bare ruthenium(0001), reaction OctSH → C8H17S* + H* (by C-H scission; OctSH = 1-octanethiol), 1.57 nm² surface unit cell
functional: optB88-vdW//r2SCAN+rVV10
remark: r2SCAN+rVV10 missed its lab check on barriers; crowded by its periodic images
activation barrier (from the adsorbed state): 0.82 eV

a-SiO2 with a surface Si-CH3 concentration of 4.1 × 10¹⁴ cm⁻², etch step (*O)3Si(CH3) + HCl(g) → (*O)2SiCl(CH3) + *OH (HCl breaking the Si-O back bond), scission of the 1.66 Å bond at the Si with starting bonds Si-O 1.61, 1.64, 1.66 Å and Si-C 1.84 Å, in-plane cell area 1.45 nm²
functional: HSE06-D3(BJ)//r2SCAN+rVV10 with a ωB97M-V cluster correction
remark: r2SCAN+rVV10 missed its lab check on barriers; may include the release of crowding strain; one patch of a glass that a learned potential made; one site of one small amorphous model
activation barrier (from the adsorbed state): 1.47 eV
transition-state energy (relative to the separated reactants): 1.10 eV
reverse barrier: 2.07 eV

pristine TiN(100), reaction RuCp2 → C10H9Ru* + H* (by C-H scission, on the surface's metal atoms; RuCp2 = bis(cyclopentadienyl)ruthenium) at a full inhibitor layer of bis(dimethylamino)dimethylsilane (bound by SiMe2(NMe2)2 → SiC4H12N* + C2H6N*; 1.1 per nm²), 1.78 nm² surface unit cell
functional: optB88-vdW//r2SCAN+rVV10
remark: not checked against measurements; its electronic state is in doubt
activation barrier (from the adsorbed state): 1.90 eV

bare α-Al2O3(0001), reaction H2 → H* + H* (dissociative adsorption), 1.37 nm² cell
functional: HSE06-D3(BJ)//r2SCAN+rVV10
remark: r2SCAN+rVV10 missed its lab check on barriers
activation barrier (from the adsorbed state): 0.76 eV
transition-state energy (relative to the separated reactants): 0.51 eV
reverse barrier: 1.08 eV

(0001) surface of β-Si3N4 covered by 6.0 OH and 6.0 NH per nm², reaction O-H* + HfCl4 → O-HfCl3* + HCl (first ligand exchange), surface cell area 1.50 nm²
functional: rev-vdW-DF2//r2SCAN+rVV10
remark: r2SCAN+rVV10 missed its lab check on barriers; a lower path may exist
activation barrier (from the adsorbed state): 1.11 eV
transition-state energy (relative to the separated reactants): 0.29 eV
reverse barrier (from an intermediate): 0.54 eV
overall barrier (largest rise from any state to a later one, desorption included): 1.25 eV

amorphous HfO2 with 6.7 OH per nm², reaction C2H5* → C2H4 + H* at a full inhibitor layer of iodoethane (bound by EtI → C2H5* + I*; 1.7 per nm²), 1.19 nm² cell
functional: rev-vdW-DF2//r2SCAN+rVV10
remark: r2SCAN+rVV10 missed its lab check on layers' densities and losses; one patch of a glass that a learned potential made
activation barrier: 1.92 eV
reaction energy (to the adsorbed products): 1.02 eV
reaction energy (to the separated products): 1.45 eV
desorption energy of the gaseous product: 0.44 eV

hydrogen-covered Si0.5Ge0.5 (001) surface with 2×1 periodicity, apart from the reaction site, with in-plane lattice constrained to silicon (ε = −2.0%), reaction SiHCl3(g) → SiHCl2* + Cl* (dissociative adsorption) at the two atoms of one dimer (bare Ge and bare Ge), surface cell area 2.36 nm²
functional: rev-vdW-DF2//r2SCAN+rVV10
remark: r2SCAN+rVV10 missed its lab check on barriers; one random arrangement of the alloy
activation barrier (from the adsorbed state): 0.53 eV
transition-state energy (relative to the separated reactants): 0.11 eV
reverse barrier: 1.45 eV
overall barrier (largest rise from any state to a later one): 0.53 eV

bare molybdenum(110), reaction AlEt3 → C6H14Al* + H* (by C-H scission; AlEt3 = triethylaluminium), 1.12 nm² surface unit cell
functional: RPBE//r2SCAN+rVV10
remark: r2SCAN+rVV10 missed its lab check on barriers; a lower path may exist
activation barrier (from the adsorbed state): 0.51 eV
transition-state energy (relative to the separated reactants): 0.05 eV

clean Si(001)-2×1 terminated by a monolayer of Ge, reaction P (second layer) + Ge (top layer) → P (top layer) + Ge (second layer) (direct exchange between the top two layers; the two bonded atoms swap places directly, with no adatom or vacancy to help), surface cell area 2.36 nm²
functional: r2SCAN+rVV10
remark: not checked against measurements
activation barrier: 1.93 eV
reverse barrier: 2.10 eV

Au(111) with 0.9×10¹⁴ Br/cm² on its terrace, etch step *AuBr + *Br → AuBr2(g) (the Au is an adatom, and takes Br from the terrace), surface unit cell of 1.16 nm²
functional: r2SCAN+rVV10
remark: not checked against measurements; a higher saddle may lie on the way
activation barrier: 0.05 eV
reverse barrier (from the adsorbed products): 0.32 eV

Si(100)-(2×1), with one H on each dimer atom, reaction Si-H* + Hf(MeCp)2Me(OMe) → Si-Me* + HfH(MeCp)2(OMe) (Hf(MeCp)2Me(OMe) = methoxo(methyl)bis(methylcyclopentadienyl)hafnium), 1.18 nm² cell
functional: optB88-vdW//r2SCAN+rVV10
remark: r2SCAN+rVV10 missed its lab check on barriers
activation barrier (from the adsorbed state): 1.46 eV
transition-state energy (relative to the separated reactants): 0.55 eV

(2×1) Ge(100) with one bromine atom chemisorbed on each atom of the surface dimers, etch step (*Ge)GeBr3 → *GeBr + GeBr2(g) (GeBr2 leaving; once the site has reacted with 2 Br2), 1.28 nm² supercell
functional: HSE06-D3(BJ)//r2SCAN+rVV10
remark: r2SCAN+rVV10 missed its lab check on barriers; includes the strain of a crowded layer
activation barrier: 0.35 eV

pristine IrO2(110) surface, etch step XeF2(g) → F (on 1 Ir) + XeF (near the surface, with no covalent bond to it) (XeF2 breaking its Xe-F bond), surface unit cell of 1.20 nm²
functional: r2SCAN+rVV10
remark: not checked against measurements; no saddle was found
activation barrier (from the start of the path): 0.00 eV

clean GaAs(001)-(2×4)β2, reaction H2O(g) → OH* + H* (dissociative adsorption) at the two atoms of one dimer (bare As and bare As), outermost-layer dimer, 2.55 nm² slab cell
functional: r2SCAN+rVV10
remark: this method missed its lab check on barriers
activation barrier (from the adsorbed state): 3.00 eV
transition-state energy (relative to the separated reactants): 2.11 eV
reverse barrier: 1.05 eV

a-WO3 surface (4.1 OH nm⁻²) representing the native oxide of tungsten, reaction O-H* + MoOF4 → O-MoOF3* + HF, 1.46 nm² surface unit cell
functional: ωB97M-V//r2SCAN+rVV10
remark: r2SCAN+rVV10 missed its lab check on barriers; an unconfirmed saddle; one patch of a glass that a learned potential made
activation barrier (from the adsorbed state): 0.53 eV
transition-state energy (relative to the separated reactants): -0.51 eV

bare copper(111), reaction [C6H5N]H* + RuO4 → [C6H5N]ORuO2(OH)* at a full inhibitor layer of aniline (bound by aniline → C6H6N* + ½ H2; 5.4 per nm²), less one molecule per cell,, 1.48 nm² surface unit cell
functional: rev-vdW-DF2//r2SCAN+rVV10
remark: not checked against measurements; the adsorbed precursor is ionized, so this holds only at about one per cell
activation barrier (from the adsorbed state): 0.83 eV

clean MgO(100), etch step SF4(g) → F (on 1 Mg) + SF3 (on 2 Mg and 1 O) (SF4 breaking its S-F bond), 1.41 nm² supercell
functional: r2SCAN+rVV10
remark: not checked against measurements; a barrierless path may exist; the path starts from an adduct; the saddle covers only a later part of the step
activation barrier (from the adsorbed state): 0.60 eV
transition-state energy (relative to the separated reactants): -0.88 eV

hydroxylated wurtzite ZnO(0001), OH_br density = 5.6 nm⁻² (br = bridging), reaction O-H* + Ga(NMe2)3 → O-Ga(NMe2)2* + HNMe2 (first ligand exchange), surface cell area 1.08 nm²
functional: rev-vdW-DF2//r2SCAN+rVV10
remark: r2SCAN+rVV10 missed its lab check on barriers; a higher saddle may lie on the way; the polar slab has an unscreened field
activation barrier (from the adsorbed state): 0.60 eV
transition-state energy (relative to the separated reactants): -1.65 eV
reverse barrier (from the adsorbed products): 1.10 eV
overall barrier (largest rise from any state to a later one, desorption included): 0.80 eV

AlN(0001) with θ(NH2) = 0.75 and θ(NH3) = 0.25 per top-layer Al atom, reaction N-H* + Ru(cymene)(chd) → N-Ru(cymene)(chd·H)* (Ru(cymene)(chd) = (1,3-cyclohexadiene)(p-cymene)ruthenium), 1.00 nm² surface unit cell
functional: r2SCAN+rVV10
remark: this method missed its lab check on barriers; a higher saddle may lie on the way; a lower path may exist; crowded by its periodic images; the polar slab has an unscreened field
activation barrier (from the adsorbed state): 2.23 eV
transition-state energy (relative to the separated reactants): 1.35 eV

clean silicon (001) surface with a 2×1 reconstruction, reaction Si2H6(g) → Si2H5* + H* (dissociative adsorption; Si2H5 goes to the P atom and H to the Si atom) at the two atoms of one dimer (bare Si and bare P), surface cell area 2.36 nm²
functional: RPBE//r2SCAN+rVV10
remark: r2SCAN+rVV10 missed its lab check on barriers
activation barrier (from the adsorbed state): 0.45 eV
transition-state energy (relative to the separated reactants): 0.57 eV
reverse barrier: 1.43 eV
overall barrier (largest rise from any state to a later one): 0.57 eV

4H-SiC(0001), with one H on each top Si atom, reaction Si-H* + MoOCl4 → Si-MoOCl3* + HCl, 0.98 nm² cell
functional: r2SCAN+rVV10
remark: this method missed its lab check on barriers; a lower path may exist; a spin crossing wasn't calculated; an electron probably moves on adsorption; on the hexagonally stacked one of this polytype's two terraces
activation barrier (from the adsorbed state): 2.63 eV

hydrogenated amorphous silicon carbonitride (SiCN:H) with 21% H (modelled as Si46N32C26H28), reaction Si-C + H2O → Si-OH + H-C of one molecule with one Si-C bond, at the bond with the lowest transition state found
functional: PBE0-D3(BJ) on r2SCAN+rVV10 geometries
remark: barely checked against measurements; the glass is a bond-switching model; this glass's gap and easiest reactions may be those of defects; probably about 0.2 eV too low, to judge by coupled cluster on molecules
activation barrier (from the molecule's lowest state beside the bond): 0.58 eV